- Pca2_1 HfO2 (101) slab in vacuum (8 cation layers), polarization axis c, +3% applied biaxial strain, 1 OH⁻ bound to the positively poled surface and as many H⁺ to the negatively poled one per 39 Å² cell: r2SCAN+rVV10 (remark: not checked against measurements) mean Bader charge of the cations in cation layer 7 from the face the polarization points toward 2.66 e, mean Bader charge of the cations in cation layer 8 from the face the polarization points toward 2.59 e
- a free-standing (101) film of 10 cation layers cut from polar orthorhombic (Pca21) ZrO2, polar axis c, bare, faces named by its polarization as cut: r2SCAN+rVV10 (remark: not checked against measurements; the film left that phase as it relaxed, and what it became depends on the search) mean Bader charge of the cations in cation layer 7 from the face the polarization points toward 2.68 e, mean Bader charge of the cations in cation layer 8 from the face the polarization points toward 2.68 e, mean Bader charge of the cations in cation layer 9 from the face the polarization points toward 2.67 e, mean Bader charge of the cations in cation layer 10 from the face the polarization points toward 2.59 e
- unsupported (110) nanosheet comprising 12 cationic layers of m-Hf0.5Zr0.5O2 (P21/c), alternating Hf/Zr atomic layers, clean surfaces: r2SCAN+rVV10 (remark: not checked against measurements) mean cation q_Bader (cation layer 7 from the higher-E_vac face) 2.66 e, mean cation q_Bader (cation layer 8 from the higher-E_vac face) 2.66 e, mean cation q_Bader (cation layer 9 from the higher-E_vac face) 2.66 e, mean cation q_Bader (cation layer 10 from the higher-E_vac face) 2.66 e, mean cation q_Bader (cation layer 11 from the higher-E_vac face) 2.64 e, mean cation q_Bader (cation layer 12 from the higher-E_vac face) 2.58 e
- a free-standing (11-20) film of 10 cation layers cut from wurtzite (P63mc) ZnO, with 2 H2O taken up on each face per 29 Å² cell: r2SCAN+rVV10 (remark: not checked against measurements; sensitive to the arrangement of H) mean cation q_Bader (cation layer 7 from the higher-E_vac face) 1.27 e, mean cation q_Bader (cation layer 8 from the higher-E_vac face) 1.27 e, mean cation q_Bader (cation layer 9 from the higher-E_vac face) 1.27 e, mean cation q_Bader (cation layer 10 from the higher-E_vac face) 1.30 e
- free-standing rock-salt (Fm-3m) AlN(110) slab with 16 cation layers, without adsorbed species: r2SCAN+rVV10 (remark: not checked against measurements) mean Bader charge of the cations in cation layer 7, counted inward from the surface and averaged over the two faces 2.47 e, mean Bader charge of the cations in cation layer 8, counted inward from the surface and averaged over the two faces 2.47 e
- free-standing β-Ga2O3 (010) slab (C2/m phase) with 10 cation layers, each surface loses 2 O per 69 Å² cell and gains 2 F per O lost, hkl referred to a 12.2 × 3.0 × 5.8 Å cell: r2SCAN+rVV10 (remark: not checked against measurements) mean cation q_Bader (cation layer 7 from the higher-E_vac face) 1.96 e, mean cation q_Bader (cation layer 8 from the higher-E_vac face) 1.95 e, mean cation q_Bader (cation layer 9 from the higher-E_vac face) 1.96 e, mean cation q_Bader (cation layer 10 from the higher-E_vac face) 1.96 e